DFT (PBEsol) predicts that the B2 CoFe (110) surface [Pm-3m] (thickness t = 7.9 Å) has a work function φ of 5.01 eV.
optB86b-vdW gives the Pb2W (0001) surface [P6222] (thickness t = 5.1 Å) a work function φ of 4.14 eV.
DFT (PBE) predicts that the TiW2 (110) surface [C2/m] (thickness t = 7.8 Å) has a work function φ of 3.87 eV.
DFT (LDA) gives a sheet of MoSeTe [P21/m] (1 layer) a work function φ of 4.91 eV.
DFT (PBE) gives the CNNbV (11-20) surface [P3m1] (thickness t = 5.8 Å) a work function φ of 3.58 eV.
optB86b-vdW gives a film with its surfaces parallel to the (311) planes of aluminum (film thickness ~11 Å) a work function φ of 4.40 eV.
DFT (PBEsol) predicts that a (110) film of BeNi (about 11 Å thick, with Zn for the outermost Be) has a work function φ of 4.59 eV.
DFT (PBE) gives the B20 AuBe (001) surface (thickness t = 7.0 Å) a work function φ of 4.97 eV.
r2SCAN+SOC predicts that the (11-20) surface of Li4Ag2PbBi [R3m] (7.1 Å film) has a work function φ of 3.87 eV.
DFT (PBE) gives a film with its surfaces parallel to the (110) planes of AlNi (thickness ~10 Å, Sn replacing the outermost Al atoms) a work function φ of 4.17 eV.
revPBE gives the (10-10) surface of Ta2TiC3 [P-3m1] (10.9 Å film) a work function φ of 3.96 eV.
AM05 gives the CoCu (11-20) surface [R-3m] (thickness t = 7.4 Å) a work function φ of 4.18 eV.
DFT (PBE) gives the (100) surface of Pd4ZnAl [Pmn21] (6.1 Å film) a work function φ of 4.50 eV.
DFT (PBE) gives the AuPtSn2 (11-20) surface [P-3m1] (thickness t = 8.6 Å) a work function φ of 4.48 eV.
DFT (r2SCAN) predicts that the (001) surface of η-AuSn4 [Ccce] (6.6 Å film) has a work function φ of 4.17 eV.
DFT (LDA) predicts that a two-dimensional (2D) nanosheet of Se6TiZr2 [C2/m] (N = 2 layers) has a work function φ of 5.64 eV.
DFT (PBEsol) predicts that a sheet of TiW3Te6S2 (remark: doubtful) has a work function φ of 4.77 eV.
DFT (PBE) gives the L12 Fe3Pt (111) surface [Pm-3m] (thickness t = 4.3 Å) a work function φ of 4.76 eV.
PBE+rVV10L gives the Cr2MoSi6 (001) surface [C222] (thickness t = 12.9 Å) (remark: doubtful) a work function φ of 4.38 eV.
DFT (LDA) predicts that a two-dimensional (2D) nanosheet of Se6SnTa2 [C2/m] (N = 2 layers) has a work function φ of 5.59 eV.
rev-vdW-DF2 predicts that the C3Nb2Ta (010) surface [Immm] (thickness t = 4.4 Å) has a work function φ of 3.76 eV.
DFT (PBE) predicts that a two-dimensional (2D) nanosheet of Se6Sn2Ti [R-3] (layer number N = 1) has a work function φ of 5.76 eV.
DFT (PBE) predicts that the NaSbSn (10-10) surface [P63mc] (thickness t = 7.5 Å) has a work function φ of 3.47 eV.
DFT (PBE) gives the (110) surface of Pt3NiS4 [Pmmm] (6.0 Å film) a work function φ of 5.49 eV.
DFT (PBEsol) gives a film with its surfaces parallel to the (010) planes of CoPtSi2 (about 12 Å thick, orientation given in the ordered crystal's axes, with palladium in place of the outermost platinum) a work function φ of 4.46 eV.
SCAN gives a film with its surfaces parallel to the (0001) planes of niobium disilicide (film thickness ~13 Å) a work function φ of 4.12 eV.
PBE+D3(BJ) gives a two-dimensional (2D) nanosheet of AlTe4V [P2/m] (N = 2 layers) a work function φ of 4.90 eV.
DFT (PBEsol) gives the gadolinium monosulfide (110) surface [Fm-3m] (thickness t = 9.8 Å) (remark: not the ground state) a work function φ of 2.86 eV.
DFT (PBE) predicts that the Al2CoNi (001) surface [P21] (thickness t = 9.1 Å) has a work function φ of 4.45 eV.
DFT (LDA) predicts that the NiAs-type platinum monobismuthide (11-20) surface [P63/mmc] (thickness t = 8.7 Å) has a work function φ of 4.56 eV.
DFT (PBE) predicts that the tetragonal diiron arsenide (100) surface (thickness t = 5.5 Å) has a work function φ of 4.52 eV.
PBE+D3(BJ) predicts that a two-dimensional (2D) nanosheet of NbS5SeW2 [Cm] (N = 2 layers) (remark: doubtful) has a work function φ of 5.62 eV.